Task: estimate the rev-vdW-DF2 result for the reaction Ni(CH3CH(CH2)NC(CH3)NCH(CH3)CH3)(iPr-amd)* → Ni(iPr-amd)* + CH3CH(CH2)NC(CH3)NCH(CH3)CH3* on Al/Ni-terminated NiAl(110) (iPr-amd: N,N'-diisopropylacetamidinate).
Answer: breaking Ni-N bond distance at the TS 2.30 Å, magnitude of the imaginary vibrational wavenumber at the saddle point, slab kept rigid 81 cm^-1, net Bader charge of the adsorbate at the transition state -2.37 e and ZPE correction to the forward barrier 0.01 eV